MgHfPb$_2$O$_6$ in F$\bar{4}$3m, #216 / AM05 / mean electron effective mass 0.38 electron masses
Bi5SnBa2 in #107, constrained to the Ba2AlBi5 lattice / DFT-PBEsol / elastic constant C33 45.19 GPa / elastic constant C44 23.24 GPa / Poisson's ratio (Hill average) 0.292 / longitudinal speed of sound in a polycrystal 2.627 km/s / transverse speed of sound in a polycrystal 1.424 km/s / elastic Debye temperature 149.0 K